Calculated properties

Calculations on Mo diffusion along the [11̄00] symmetric tilt boundary with a (112̄3) boundary plane in hcp Ru with PBEsol (remark: the same calculation in r2SCAN missed its lab check) yield an energy of Mo in the substitutional position above its ground-state configuration there of 0.00 eV, an energy of the Mo–vacancy complex on Ru sites above the most stable Mo configuration there of 1.77 eV and a ΔE_int for Mo (interstitial or interstitialcy, relative to the most stable Mo state there) of 1.78 eV.